DFT results

r²SCAN+rVV10//rev-vdW-DF2 run on the reaction Mo(acac)3(g) + 7/3 BH3(g) → Mo(s) + 7/3 BH2OC(CH3)(CHC(CH3)(O))(g) + 4/3 C2H4(g) + 2/3 CO2(g) + 5/6 H2(g), acac: acetylacetonate (remark: this method missed its lab check, putting depositions too far uphill) finished: electronic reaction energy = -2.18 eV, reaction free energy with each gas at 1 bar (200 °C) = -3.42 eV, reaction free energy with each gas at 1 bar (300 °C) = -3.68 eV, reaction free energy with each gas at 1 bar (400 °C) = -3.93 eV
rev-vdW-DF2 run on the reaction NiCp(NO)(g) + 4 SiHCl3(g) + 4 H2(g) → NiSi(s) + CpH(g) + 3 SiCl2(g) + 6 HCl(g) + NH3(g) + H2O(g) (remark: this method missed its lab check, putting depositions too far uphill) finished: electronic reaction energy = 4.68 eV, reaction free energy with each gas at 1 bar (200 °C) = 2.42 eV, reaction free energy with each gas at 1 bar (300 °C) = 1.89 eV, reaction free energy with each gas at 1 bar (400 °C) = 1.37 eV
optB88-vdW//rev-vdW-DF2 run on reaction Ru(cymene)(tmm)(g) + 14 HCOOH(g) → Ru(s) + 28 CO(g) + 24 H2(g), cymene: p-cymene, tmm: trimethylenemethane (remark: this method missed its lab check, putting depositions too far uphill) finished: electronic reaction energy = 32.69 eV, reaction free energy with each gas at 1 bar (200 °C) = 2.02 eV, reaction free energy with each gas at 1 bar (300 °C) = -3.08 eV, reaction free energy with each gas at 1 bar (400 °C) = -8.22 eV
rev-vdW-DF2 run on the reaction WOCl4(g) + 5 SiH4(g) → WSi2(s) + 2 SiCl2(g) + SiO(g) + 10 H2(g) (remark: this method missed its lab check, putting depositions too far uphill) finished: electronic reaction energy = 0.89 eV, reaction free energy with each gas at 1 bar (200 °C) = -3.51 eV, reaction free energy with each gas at 1 bar (300 °C) = -4.34 eV, reaction free energy with each gas at 1 bar (400 °C) = -5.19 eV